When beta-Ge3N4 in P63/m (+1.5% uniaxial strain along [0001]) is calculated with PBEsol, the electron effective mass is 0.23 m_e. When InGa2AlSe4 in P3m1 is calculated with PBE+D3(BJ), the formation energy is -0.6 eV/atom. We ran PBE on cubic AgCu2Ni in F-43m and found that its volume is 13 Å³/atom. We ran PBE on orthorhombic Cu2S4TaTl in Ama2 (-2.4% equibiaxial strain in (001)) and found that its calculated band gap is 1.5 eV. We ran rVV10 on cubic Pb2S6SnTi in Fm-3m and found that its formation energy is -0.5 eV/atom. We ran PBE+U on tetragonal GdNi9Si4 in I4/mcm and found that its formation energy is -0.6 eV/atom. We ran PBE0 on monoclinic AlCu3Ga2O6 in C2/m and found that its calculated band gap is 3.3 eV. When monoclinic ordered Sc0.5In0.125Al0.25Ga0.125N in P2/m (+1% strain applied along the [010] axis) is calculated with PET-MAD-S 1.6+D3(BJ) (machine-learned potential), the volume is 10 Å³/atom. When tetragonal Ge2NbO8Zr in P-4m2 (at 1.5 GPa) is calculated with PBEsol, the volume is 10 Å³/atom. We ran PBE on rhombohedral ordered ZnS0.5Se0.5 in R3m (remark: without LO-TO splitting) and found that its highest zone-center phonon is 315 cm-1. When orthorhombic CGe3Si2Sn2 in Fmm2 is calculated with PBE, the volume is 22 Å³/atom. When triclinic MgS3Zr in P1 is calculated with r2SCAN, the formation energy is -1.6 eV/atom. We ran PBE on cubic BaBiNaO6Zr in F-43m (-1.2% equibiaxial strain in (001)) and found that its energy relative to the unstrained cell is 4.410 meV/atom and its mean in-plane stress, positive in tension is -3.921 GPa. When orthorhombic MoSi8Ti3 in C222 is calculated with r2SCAN+rVV10, the density of states within about 0.4 eV of the Fermi level is 0.295 states/eV per atom. We ran PBE on 15R-SiC in R3m and found that its formation energy is -0.3 eV/atom. In the lab, it shows a formation enthalpy of -65.6 kJ/mol (15R, 298 K). We ran LDA on Ca3BN3 in P4/mmm (remark: doubtful) and found that its hole mass (harmonic mean over directions) is 0.603 m_e. We ran PBE on orthorhombic ordered TiSi0.5Ge0.5 in Pmmm (+2.4% equibiaxial strain in (100)) and found that its density of states within about 0.2 eV of the Fermi level is 0.664 states/eV per atom, its energy relative to the unstrained cell is 9.598 meV/atom and its mean in-plane stress, positive in tension is 3.918 GPa. When trigonal Cd5MgS3Se3 in P3m1 is calculated with SevenNet-0 (machine-learned potential), the formation energy is -0.8 eV/atom. We ran PET-OMat-S (machine-learned potential) on MoSi2-type Al2Fe in I4/mmm and found that its bulk modulus is 140 GPa. When MgCdSSe in R3m (-2.4% uniaxial strain along [0001]) is calculated with PBEsol, the mean transverse strain is 0.737 %. When an isolated sheet of CdI2 (both in-plane lattice constants changed by +1%) is calculated with LDA, the electron affinity is 4.0 eV. We ran PBEsol on orthorhombic Nb5P6Ta in Pmm2 and found that its formation energy is -1.1 eV/atom. When a sheet of ZrTiS2Se2 (+1% uniaxial strain in its plane, at right angles to a shortest lattice vector) is calculated with PBEsol, the work function is 5.5 eV. When cubic N2Zr in Fm-3m (at 6 GPa) is calculated with PW91, the density of states within about 0.2 eV of the Fermi level is 0.913 states/eV per atom and the mean Fermi velocity is 4.640 10⁵ m/s. When Hf2Sn2S7Se in Cm is calculated with PBE+rVV10L (remark: doubtful: it includes the strain energy of another functional's geometry), the formation energy is -1.0 eV/atom. When rhombohedral ordered GaSb0.5As0.5 in R3m is calculated with PET-OMat-S (machine-learned potential), the formation energy is -0.2 eV/atom. When Li2ClI in R-3m (-2.4% biaxial strain in the (10-10) plane) is calculated with PBE, the volume is 22 Å³/atom. When monoclinic ordered CsAl0.5Ga0.5S2 in C2 (+1.2% equibiaxial strain in (001)) is calculated with rev-vdW-DF2, the electron effective mass is 0.36 m_e. When TaCo2 in Fd-3m is calculated with WC, the density of states within about 0.2 eV of the Fermi level is 1.544 states/eV per atom. We ran r2SCAN+rVV10 on Sn2Pb4C3Ge3 in P3m1 and found that its density of states within about 0.4 eV of the Fermi level is 0.286 states/eV per atom. When SnGeSi in C2/m (+1% biaxial strain in the (001) plane) is calculated with SevenNet-l3i5 (machine-learned potential), the energy relative to the unstrained cell is 1.408 meV/atom and the mean in-plane stress, positive in tension is 0.875 GPa. When Mg2SnSiN4 in I-4 is calculated with PBEsol, the elastic Debye temperature is 610.2 K.